Calculated properties

Task: estimate the r2SCAN+rVV10 result for a freestanding (101)-oriented Hf0.5Zr0.5O2 thin film 8 cation layers thick, cut from the ferroelectric orthorhombic Pca2_1 phase (polar axis c, Hf and Zr in alternate planes, with 3 × (O replaced by 2 F) on each face per 37 Å² cell) (remark: the same calculation in HSE06 missed its lab check; the k-mesh can miss a band edge).
Answer: ionisation energy from the bulk band edge (polarisation's positive face) 8.90 eV and IE from the bulk valence band edge (P⁻ face) 9.86 eV

Q: What does one-shot HSE06 on r2SCAN+rVV10 orbitals and geometries give for a freestanding (111)-oriented HfO2 thin film 5 cation layers thick, cut from the ferroelectric orthorhombic Pca2_1 phase (polar axis c, with 5 H2O taken up on each face per 45 Å² cell) (remark: this method missed its lab check; some molecules are loosely bound and turn easily; sensitive to the arrangement of H; the k-mesh can miss a band edge)?
A: The ionisation energy from the bulk band edge (polarisation's positive face) is 5.88 eV and the IE from the bulk valence band edge (P⁻ face) is 9.09 eV.

Q: What does r2SCAN+rVV10 give for a freestanding (111)-oriented ZrO2 thin film 8 cation layers thick, cut from the ferroelectric orthorhombic Pca2_1 phase (polar axis c, with 4 H2O taken up on each face and 1 × (H⁺ taken off on the positive face and H⁺ added on the negative face) per 46 Å² cell) (remark: not checked against measurements; some molecules are loosely bound and turn easily; sensitive to the arrangement of H; the k-mesh can miss a band edge)?
A: The ionisation energy EI on the P+ side is 6.31 eV, the IE of the P⁻ face is 5.35 eV, the electron affinity of the positive polar surface is 1.95 eV, the E_vac − E_CBM at the negative polar face is 0.98 eV and the calculated VBM–CBM gap (counting any surface states) is 4.36 eV.